DFT results

Cu3AgMo2Te8 [F222] by hybrid DFT (HSE06) (remark: doubtful: it includes the strain energy of another functional's geometry) -> mixing energy relative to Cu2MoTe4 and Ag2MoTe4 in the P-42m structure 0.163 meV per atom